Calculated properties

Compound  Symmetry  Case  Theory  Remark  Result
cubic OsAl  Pm-3m, #221  hafnium diffusion by exchange with a vacancy, substitutional on the Al site, paired with an Al vacancy, chemical potentials limited by the elemental phases or spontaneous vacancy formation, competing compounds neglected  DFT (r2SCAN)  this method missed its lab check; diffusion in real samples may be far faster  activation energy for diffusion including vacancy formation in the osmium-rich limit 6.53 eV; activation energy for diffusion including vacancy formation in the aluminum-rich limit 7.41 eV
product complex of the gas-phase ligand exchange Co(Me-amd)2 + SiH2Cl2 → Co(Me-amd)Cl + SiH2ClN(C(CH3)(NCH3))(CH3)  -  quartet; Me-amd: N,N'-dimethylacetamidinate  r2SCAN-D4//ωB97X-D3(BJ)  not checked against measurements  H(298 K) − ΣH(free reactants, 298 K) -102.6 kJ mol⁻¹
short-circuited Pt(001)/BaTiO3(001)/Pt(001) capacitor with a tetragonal P4mm film  -  17 cation planes thick, ending in TiO2, fcc Pt strained to fit the film, abrupt single-domain model, with Sn in place of all the outermost cations at its top interface, polarized toward the top interface, reached by spontaneous reversal from the opposite polarity, planes counted from the interface that the polarization points away from  r2SCAN+rVV10  not checked against measurements  mean QTAIM charge of the cations in cation plane 7 2.28 e; mean QTAIM charge of the cations in cation plane 8 1.57 e; mean QTAIM charge of the cations in cation plane 9 2.28 e; mean QTAIM charge of the cations in cation plane 10 1.57 e; mean QTAIM charge of the cations in cation plane 11 2.28 e; mean QTAIM charge of the cations in cation plane 12 1.57 e
low-k organosilicate glass (SiCOH) with a 1:3 CH3:Si ratio (Si30C10O55H30 supercell)  -  reaction Si-O + CH3OH → Si-OCH3 + H-O of one molecule with one Si-O bond, at one 1.63 Å bond selected for a low product energy, attacked Si coordinated by 3 O and 1 C, leaving O by 2 Si, Si–O–Si angle 151°  r2SCAN+rVV10  the glass is a bond-switching model  ΔE_ZPE (free gas + empty glass → pre-reactive complex) 0.09 eV; zero-point energy correction to the transition-state energy relative to the free gas and the empty glass -0.01 eV; ZPE(products) − ZPE(free reactant molecule) − ZPE(empty glass) 0.05 eV